Simulation summary

tetragonal Ca2IrPd3Ga4 [P-4m2, no. 115], neutral iridium-on-palladium antisite (Ir_Pd) (4-fold site), 30-atom cell / DFT-r2SCAN / density of electronic states g(E) within roughly 0.4 eV on either side of the Fermi level 0.382 states/eV per atom
hexagonal ScCu3Ga2 [P63/mmc, no. 194] / DFT-r2SCAN / mean atomic volume 14.4 Å^3/atom